DFT results

[r²SCAN] BaIn (Cmcm, no. 63), (010)-oriented surface, thickness t = 6.2 Å: γ_surf = 0.37 J/m²
[GGA-PBEsol] NiCuF6 (R-3), (11-20) surface, 7.3 Å film (remark: doubtful): γ_surf = 0.71 J/m²
[vdW-DF-cx] GaAlB2P4 (Cm), (010) surface, 8.7 Å film (remark: doubtful: it includes the strain energy of another functional's geometry): γ_surf = 1.13 J/m²
[r²SCAN] MgY2Au (P4/mmm, no. 123), (110)-oriented surface, thickness t = 12.9 Å: γ_surf = 1.07 J/m²